Simulation summary

crystal & system & functional & result \\
\hline
second intermediate in the aqueous cleavage of the Si-O bond of Si(OSiH3)2(O⁻)-OSiH3 (a cluster model of SiO2 in an alkali) by HF with H3O⁺ & 3 further explicit waters, etchant at 1 mol/L, its parts already together, associative path; at this point: adduct & B3LYP-D4/C-PCM & Si–O(leaving group) distance 1.867 Å; interatomic distance between Si and F in the new bond 1.708 Å; bond angle between the newly attached and departing groups 177 degrees \\
first intermediate along the aqueous pathway for HF cleavage of the Si-N bond of Si(NH2)3-N(CH3)SiH3 with H3O⁺ present (SiCN cluster) & 3 further explicit waters, etchant at 1 mol/L, its parts already together, associative path; at this point: adduct & B3LYP-D4/C-PCM & interatomic distance between Si and O in the new bond 1.880 Å; bond angle between the newly attached and departing groups 92 degrees \\
third intermediate in the aqueous cleavage of the Si-O bond of Si(OH)2F-OH by HF with H3PO4 & 3 further explicit waters, etchant at 1 mol/L, its parts already together, associative path; at this point: adduct & B3LYP-D4/C-PCM & Si–O(leaving group) distance 1.863 Å \\
first transition state in the aqueous cleavage of the Si-O bond of Si(NH2)(OH)2-OSiH3 (a cluster model of silicon oxynitride) by OH⁻ with N(CH3)4⁺ & 3 further explicit waters, etchant at 1 mol/L, its parts already together, associative path; at this point: Si-O forms & B3LYP-D4/C-PCM & Si–O(leaving group) distance 1.673 Å; imag. freq. (abs. value) 171 cm-1; d(Si–O) of the forming bond 2.416 Å; attack angle relative to the bond to the leaving group 178 degrees \\
third transition state in the aqueous cleavage of the Si-O bond of Si(OH)3-OH by water & 4 further explicit waters, in pure water, associative path; at this point: Si-O breaks & B3LYP-D4/C-PCM & Si–O(leaving group) distance 2.247 Å; imag. freq. (abs. value) 146 cm-1 \\
second transition state in the aqueous cleavage of the Si-O bond of SiF3-OTi(OH)3 (a cluster model of a silicate of Ti) by HF & 3 further explicit waters, etchant at 1 mol/L, associative path; at this point: 2 H transfers & B3LYP-D4/C-PCM & Si–O(leaving group) distance 1.650 Å; imag. freq. (abs. value) 336 cm-1 \\
the second intermediate in the aqueous cleavage of the Si-O bond of SiF3-OGa(OH)2(H2O) (a cluster model of a silicate of Ga) by OH⁻ & 3 further explicit waters, etchant at 1 mol/L, associative path; at this point: adduct & B3LYP-D4/C-PCM & Si–O(leaving group) distance 1.623 Å \\
first transition state in the aqueous cleavage of the Si-O bond of Si(CF3)(OH)2-OSiH3 (a cluster model of a low-k film or a silane's monolayer) by acid hydrolysis with H3O⁺ & 3 further explicit waters, etchant at 1 mol/L, associative path; at this point: Si-O forms & B3LYP-D4/C-PCM & Si–O(leaving group) distance 1.612 Å; imag. freq. (abs. value) 128 cm-1; d(Si–O) of the forming bond 2.305 Å; attack angle relative to the bond to the leaving group 83 degrees \\